compound & space group & method & result \\
\hline
NiFe3Mn & I4mm & MEAM (force field) & shear modulus (Hill average) 60.26 GPa; Young's modulus (Hill average) 160.6 GPa; elastic constant C11 191.1 GPa; elastic constant C12 136.4 GPa; elastic constant C13 145.3 GPa; elastic constant C33 206.3 GPa \\
V2Ag2MgBaO8 & P-3 & PBEsol & shear modulus (Hill average) 33.38 GPa; Young's modulus (Hill average) 89.37 GPa; elastic constant C11 158.5 GPa; elastic constant C12 89.46 GPa \\
Y2IrGa3 & P63/mmc & MACE-MPA-0 (machine-learned potential) & shear modulus (Hill average) 52.20 GPa; Young's modulus (Hill average) 134.4 GPa; elastic constant C11 157.7 GPa; elastic constant C12 70.25 GPa; elastic constant C13 77.12 GPa; elastic constant C33 189.2 GPa \\
Sn2PbSSe2 & I4/mmm & PET-OMat-S (machine-learned potential) & shear modulus (Hill average) 20.89 GPa; Young's modulus (Hill average) 54.65 GPa; elastic constant C11 77.00 GPa; elastic constant C12 51.82 GPa; elastic constant C13 12.98 GPa; elastic constant C33 117.4 GPa \\
Mn4Rh8AlSi3 & Pm-3m & SevenNet-0 (machine-learned potential) & shear modulus (Hill average) 30.88 GPa; Young's modulus (Hill average) 88.52 GPa; highest zone-centre vibration of the computed cell 263.4 cm⁻¹; energy of mixing from MnRh2Al and MnRh2Si in the Fm-3m structure 4.811 meV/atom; Poisson's ratio (Hill average) 0.433; longitudinal speed of sound in a polycrystal 5.449 km/s \\
GaPtZr4 & I422 & PET-OMat-S (machine-learned potential) & shear modulus (Hill average) 27.23 GPa; Young's modulus (Hill average) 75.41 GPa; elastic constant C11 149.3 GPa; elastic constant C12 99.31 GPa; elastic constant C13 84.84 GPa; elastic constant C33 147.5 GPa \\
Fe2TiTa5 & P-4m2 & EAM (force field) & shear modulus (Hill average) 49.96 GPa; Young's modulus (Hill average) 135.7 GPa; highest zone-centre vibration of the computed cell 372.6 cm⁻¹; energy of mixing from Ta3Fe and Ti3Fe in the Pm-3n structure 42.9 meV/atom; Poisson's ratio (Hill average) 0.358; longitudinal speed of sound in a polycrystal 4.115 km/s \\
ZnPb3STeSe2 & Amm2 & PET-OMAD-S (machine-learned potential) & shear modulus (Hill average) 13.10 GPa; Young's modulus (Hill average) 34.10 GPa; highest zone-centre vibration of the computed cell 223.8 cm⁻¹; Poisson's ratio (Hill average) 0.301; longitudinal speed of sound in a polycrystal 2.512 km/s; transverse speed of sound in a polycrystal 1.339 km/s \\
CaSrGe & F-43m & PET-OMat-S+D3(BJ) (machine-learned potential) & shear modulus (Hill average) 19.84 GPa; Young's modulus (Hill average) 49.26 GPa; elastic constant C11 71.49 GPa; elastic constant C12 11.88 GPa; elastic constant C44 15.02 GPa; Poisson's ratio (Hill average) 0.241 \\
Al2Ga3In3P2As6 & C2 & PET-OMat-S (machine-learned potential) & shear modulus (Hill average) 34.12 GPa; Young's modulus (Hill average) 85.89 GPa; highest zone-centre vibration of the computed cell 378.0 cm⁻¹; energy of mixing from In3AlPAs3 and Ga3AlPAs3 in the Pmm2 structure 6.155 meV/atom; Poisson's ratio (Hill average) 0.258; Vickers hardness (empirical estimate) 5.153 GPa \\
inverse perovskite PbBa3O & - & PBEsol & shear modulus (Hill average) 26.70 GPa; Young's modulus (Hill average) 65.31 GPa; elastic constant C11 73.04 GPa; elastic constant C12 22.50 GPa; elastic constant C44 27.69 GPa; Poisson's ratio (Hill average) 0.223 \\
Al5Ag3 & P3m1 & SevenNet-0 (machine-learned potential) & shear modulus (Hill average) 18.08 GPa; Young's modulus (Hill average) 50.69 GPa; elastic constant C11 96.71 GPa; elastic constant C12 71.30 GPa; elastic constant C13 79.46 GPa; elastic constant C33 146.0 GPa \\